Computed values

With vdW-DF-cx, we obtain for beta-tin Ge [I41/amd] a D(E) averaged from about 0.2 eV below to about 0.2 eV above EF of 0.403 states/eV per atom, an average vF of 13.25 10⁵ m/s and an energy difference ΔE with respect to the P63/mmc phase of 168.8 meV/atom.
Calculations on ZrMo2 Laves phase (uniaxial strain ∥ [110]: -1.6%) with GGA-PBEsol yield a calculated VBM–CBM gap of 0.0 eV. In experiments on unstrained ZrMo2 (Laves, Fd-3m), the band gap is 0 eV (a metal, no gap).
Calculations on MoSSe [P-3m1] (-4.5% biaxial strain in the (0001) plane) with rev-vdW-DF2 yield an average volume per atom of 18 A^3/atom.
With GGA-PBE, we obtain for Ti6Fe7Al16 [No. 71] a highest spin magnetic moment among all atomic sites of 1.110 μ_B.